DFT results

Task: estimate the HSE06@PBE result for beta-ruthenium tetraphosphide(001) (18.6 Å film).
Answer: CBM depth below vacuum 4.37 eV

Task: estimate the DFT (LDA) result for CuPt-ordered In$_{0.5}$Al$_{0.5}$P(11$\bar{2}$0) (8.0 Å film).
Answer: CBM depth below vacuum 4.36 eV

Task: estimate the DFT-PBEsol result for AgCuBr$_{2}$(11$\bar{2}$0) in R3m, rhombohedral (4.1 Å film).
Answer: CBM depth below vacuum 3.62 eV

Task: estimate the DFT-PBEsol result for barium metatantalate(100) in Pbam, orthorhombic (12.2 Å film).
Answer: CBM depth below vacuum 3.21 eV